Q: What does HSE06 give for BiSc3Se4S2 in P21/m (remark: doubtful: it includes the strain energy of another functional's geometry)?
A: The ΔH_mix relative to Sc3BiS6 (P21/m) and Sc3BiSe6 (P21/m) is 9.269 meV/atom.

Task: estimate the GGA-PBEsol result for BiSc3SeS5 in P21/m.
Answer: ΔH_mix relative to Sc3BiS6 (P21/m) and Sc3BiSe6 (P21/m) -1.478 meV/atom